Simulation summary

(0 1 0)-oriented orthorhombic Sr$_2$PdNiAs$_4$ surface [Amm2, No. 38], slab thickness = 11.1 Å by r2SCAN meta-GGA => DOS within ~0.2 eV of E$_F$ 0.519 states/eV per atom